## ThSe2Cl2 in C2/m, monoclinic, 2D sheet, 1 monolayer
r2SCAN+D3(BJ) results
energy of cleavage: 0.23 J m-2

## cubic perovskite strontium ferrate(IV) in Pm-3m, cubic, Sn_Fe defect, 1 of 7 replaced
HSE06 results
remark: doubtful: the cells may differ in a second way, such as a distortion that only some of them made, so their differences needn't come from the stated change
substitutional energy: -0.83 eV